Simulation summary

| formula | space group | system | method | remark | result |
|---|---|---|---|---|---|
| HF on the clean SrO-terminated tetragonal SrTiO3(001) surface | - | coverage 0.83 per nm², reacted: split into F (on Sr) and H (on O), 1 F-H bond opened | HSE06-D3//r2SCAN+rVV10 | not checked against measurements; the real surface's reconstruction is left out | E_ads for reactive adsorption from the gas phase (negative if exothermic) -2.27 eV |
| hawleyite (CdS) | - | C_Cd defect | DD-RSH-CAM | - | shortest C–S bond length, q = +2 1.71 angstrom; Δr(C) from the lattice site, q = +2 0.86 angstrom; shortest C–S bond length, q = +1 1.77 angstrom; Δr(C) from the lattice site, q = +1 0.71 angstrom; shortest C–S bond length, q = 0 1.69 angstrom; Δr(C) from the lattice site, q = 0 1.95 angstrom |
| one bismuth atom on an unsupported 1H-MoTe2 monolayer with a pair of tellurium vacancies stacked directly above one another in the two faces | - | where it lands | r2SCAN+rVV10 | - | atoms-in-molecules (AIM) charge on Bi 0.06 e; Hirshfeld-partitioned spin magnetization on Bi 0.18 μB; net magnetic moment (spin) 1 μB; distance of closest approach between Bi and Mo atoms 2.83 angstrom |
| adsorbate-free Ta(110) surface | - | ordered monolayer of the carboxylic acid C19H38O2 (R-COOH → RCOO* + ½ H2, R = octadecyl), 4.35 molecules per nm², 1 per cell | BEEF-vdW on rev-vdW-DF2 geometries | this kind of calculation missed its lab check; such changes were mostly too negative; a carboxylate has bent over, and binds through its carbon too | work function shift relative to the uncoated surface -1.51 eV |
| hydroxylated α-cristobalite SiO2(101) (single silanols, 4.9 OH/nm²) | - | surface O atom (bonded to H and Si, and to Al of the adsorbate; donating an H bond to O; 0.1 Å below the adsorbate-free surface's top heavy atom) beside the adsorbed product of the step O-AlMe2* + H → O-AlMe(CH2)* + H2 (earlier: AlMe3 monomer binds at O-H and loses Me as CH4), coverage 0.61 per nm² | PBEsol ΔSCF on r2SCAN+rVV10 geometries | its lab check passed, but had no case like this; the product may have lower forms | O 1s core-level binding energy (CLBE, from the surface's pre-adsorption vacuum level, aligned to one measured peak) 539.66 eV; O 1s BE shift from the substrate signal 1.72 eV |
| Si(110) with adsorbed H covering the rest of the surface | - | band of the Si-Si stretch of SiH3 bonded to Si (mixed with the motion of the slab's own bonds; one mode per cell) at the reacting site before the step SiH3* → SiH* + H2(g) (at two bonded surface atoms (Si-SiH3 and Si-H)), 1.3 nm² cell | rev-vdW-DF2 | not checked against measurements; less sure, as it couples to atoms that were held | absolute IR intensity A per cell (E-field perpendicular to the surface) 0.1 km/mol |
| initially clean wurtzite ZnO(10-10) surface after adsorption of 1.5 H atoms per nm² | - | reaction H(g) → H(surface), 1.34 nm² cell | RPBE//r2SCAN+rVV10 | not checked against measurements | mean differential reaction energy over the range from zero to this coverage -2.49 eV |
| rutile cell of 16 TiO2 formula units with 1 Ti replaced with Mg and 2 H inserted interstitially | - | lowest arrangement found, stress-free, space group P1, the ideal rutile cell's axes a ≤ b | GGA-PBEsol | not checked against measurements; the rutile cell can't hold a distortion that may lower it; functionals disagree on whether it's polar; the cell is polar, so this may be a frozen ferroelectric's response; undoped rutile TiO2 comes out much too soft; includes local shifts around the defects | ionic dipole moment per unit volume from formal charges 1.4 μC/cm2 |
| TiN (100) surface, bare before adsorption, with 5.6 × 10¹⁴ F atoms/cm² adsorbed | - | removal of one surface atom as TiF4(g), 0.71 nm² cell | r2SCAN+rVV10 | not checked against measurements; an upper bound | removal energy at the easiest site found, with any ligands taken from the surface 4.60 eV |
| β-Si3N4 | - | H_i defect, in the growth that favours it most, with chemical potentials relative to the elements of -0.71 eV for H | r2SCAN with HSE06 band edges | a lower state may be missing; not checked against measurements | E_form at the VBM (q = +1) -0.70 eV; E_form at the VBM (q = -1) 6.03 eV; defect formation energy with EF halfway between the VBM and CBM 2.19 eV |
| the reaction CH3C(O)CHCHC(CC)CC* + O* → CH2C(O)CHCHC(CC)CC* + OH* on Ru(10-11) | - | - | harmonic transition-state theory on rev-vdW-DF2 | this method missed its lab check on barriers; the barrier may be too low, as DFT didn't follow the whole path; the barrier may be far too high, as the path may not begin at the reactant's lowest pose | log10 of the forward rate constant in s⁻¹ at 200 °C, per site at unit coverages -0.3; log10 of the forward rate constant in s⁻¹ at 300 °C, per site at unit coverages 1.9; log10 of the forward rate constant in s⁻¹ at 400 °C, per site at unit coverages 3.5; log10 of the reverse rate constant in s⁻¹ at 300 °C, per site at unit coverages 3.1 |
| BH3(ads) → BH2(ads) + H(ads) on Rh(111) at a B precoverage of 23.8 nm⁻² | - | 1.01 nm² cell | rev-vdW-DF2 | the layer has a lower arrangement that the search missed; the surface itself rearranges; counts from the reactant's rearranged layer; the top may be too high, as its layer is in a higher form than the reactant's | length of the breaking B-H bond in the transition state 2.14 angstrom; magnitude of the imaginary vibrational wavenumber at the saddle point, slab kept rigid 47 cm^-1; Bader charge on the adsorbate in the transition state (net) -0.23 e; zero-point energy contribution to the forward activation barrier -0.09 eV |
| amorphous In-Ga-Zn oxide (In:Ga:Zn = 1:2:1) | - | Zn atom (neighbours O at 1.92, 2.01, 2.05 and 2.14 Å; nearest metal Ga at 2.82 Å; 1.84 Å from the defect) at an O vacancy (charge +1; the missing O was bonded to 1 In and 2 Zn; nearest metals Zn at 1.8 Å, In at 1.8 Å, Zn at 1.9 Å, Ga at 3.5 Å and Ga at 3.7 Å) | LAK on r2SCAN geometries | not checked against measurements; a learned potential made the glass; the isotropic part lacks core polarization; this form is never the stable one in HSE06 | contact hyperfine coupling to the Zn-67 nucleus 43.8 MHz; principal value of A(⁶⁷Zn) with the smallest magnitude 38.9 MHz; principal ⁶⁷Zn HFCC (middle in magnitude) 41.5 MHz; largest-magnitude principal component of the zinc-67 hyperfine interaction 51.1 MHz |
| the reaction Mo(HN(CH3)2)(NH2)* → Mo(NH2)* + HN(CH3)2* on Mo/N-terminated β-Mo2N(001) | - | - | optB88-vdW//rev-vdW-DF2 | this method puts whole depositions too far uphill | surface reaction energy ΔE, each adsorbate in its own cell 0.12 eV |
| fluorinated α-Al2O3(0001), with 10.2 F per nm² | - | reaction Al* + 3 F* + C2H6(g) → Al vacancy + AlF2(C2H5)(g) + HF(g) at a top Al atom (originally bonded to 3 F and 3 O), in a rebuilt form of the surface, 1.37 nm² cell | RPBE//r2SCAN+rVV10 | r2SCAN+rVV10 missed its lab check on which materials etch; the starting site has a lower form; the surface has many rebuilt forms, and lower ones may exist | overall reaction energy per atom removed 4.59 eV |
| hydroxylated monoclinic HfO2(-111), with 2.3 terminal OH and 2.3 bridging OH per nm² | - | reaction O-H* + HfBr4 → O-HfBr3* + HBr (first ligand exchange), 1.31 nm² cell | transition-state theory on ωB97M-V//r2SCAN+rVV10 | r2SCAN+rVV10 missed its lab check on barriers; a lower path may exist; other bonds change too; the products lie above the transition state | log10 of the surface reaction rate constant in s⁻¹, starting from the adsorbed state, at 100 °C 1.4; log10 of the surface reaction rate constant in s⁻¹, starting from the adsorbed state, at 200 °C 3.8; log10 of the surface reaction rate constant in s⁻¹, starting from the adsorbed state, at 300 °C 5.3; log10 of the surface reaction rate constant in s⁻¹, starting from the adsorbed state, at 400 °C 6.4 |
| aqueous reaction H15FSi10 (SMILES F[SiH]1[SiH]2[SiH2][SiH]3[SiH2][SiH]([SiH2]2)[SiH2][SiH]1[SiH2]3) + H2O → H17FOSi10 (SMILES O[SiH](F)[SiH]1[SiH2][SiH]2[SiH2][SiH2][SiH2][SiH]([SiH2]2)[SiH2]1) | - | undissociated molecules at 1 mol/L in pure water, no explicit solvent | ωB97M-V/C-PCM//B3LYP-D4 | checked against only a few measurements | Gibbs free energy of reaction at 25 °C -64.9 kJ/mol |
| gas-phase dissociative ionization e⁻ + Ga(acac)3 → Ga(acac)2⁺ + acac + 2 e⁻ | - | acac: acetylacetonato | PBE0-D3(BJ)//ωB97X-D3(BJ) | not checked against measurements | thermodynamic threshold energy at 0 K 8.57 eV |
| amorphous InGaZnO4 with a low mass density of 4.75 g cm⁻³ | - | Ga atom (bonded to 4 O at 1.82 to 1.87 Å) (the lower in coupling of 2 such), defect-free, quenched sample 3 | r²SCAN | such values missed their lab check; a learned potential made the glass | C_Q(⁷¹Ga) 8.7 MHz; asymmetry parameter of the nuclear quadrupole interaction 0.85 |
| interstitial O in amorphous Ga-Zn oxide (Ga:Zn = 2:1) | - | at a site where it rests at charge 0 as a peroxide ion, with O bonded to Ga at 1.86 Å, Ga at 1.92 Å, and O bonded to Ga at 2.04 Å, Zn at 2.11 Å, Fermi level at the conduction band minimum, against ½O2 | HISS | a learned potential made the glass; not checked against measurements, and a related check on crystals missed; a single hole may be bound too weakly; one site in one model; a lower form of another sort isn't counted | E_form, charge state -1 -0.63 eV |
| Co | #194 | suspended (0001)-oriented film, 0.2 nm in thickness,, 1 atomic layer, 300 K, current along [1-100] | GGA-PBEsol | not checked against measurements | G_ball/W (ΔEF = -0.2 eV) 7.39 G₀/nm; G_ball/W (ΔEF = -0.1 eV) 7.67 G₀/nm; G_ball/W (ΔEF = +0.1 eV) 8.05 G₀/nm; G_ball/W (ΔEF = +0.2 eV) 8.13 G₀/nm |
| m-phase Hf0.5Zr0.5O2 (P21/c) with a germanium content of 6.25% of all cations | - | clamped to the polar phase's (111) plane at +2% biaxial strain, in its own lowest orientation, one quasi-random Hf15Zr15Ge2O64 cell | DFT-LDA | not checked against measurements | energy above the polar Pca2_1 film -4.3 meV per formula unit |
| tetragonal P42/nmc ZrO2 with Ta substituting 12.5% of the cation sites and N substituting 6.25% of the anion sites | - | stress-free, one quasi-random Zr28Ta4O60N4 cell | r2SCAN+rVV10 | - | unit-cell volume per cation site 33.78 Å^3 |
| reaction Ir(EtCp)(cod)* → Ir(EtCp)* + cod* on Ir(111) precovered with 5.0 O per nm² | - | 1.61 nm² cell, cod: 1,5-cyclooctadiene | harmonic transition-state theory on r2SCAN+rVV10//rev-vdW-DF2 | the same calculation in rev-vdW-DF2 missed its lab check on clean surfaces' barriers; the barrier may be too high, as the path starts above the reactants' lowest state; any barrier to entering the layer is left out; DFT didn't follow the whole path; may be too fast, as any rise to the separated fragments isn't counted | decadic logarithm of the reactive sticking coefficient at 300 °C in the absence of blocking by the layer -2.7 |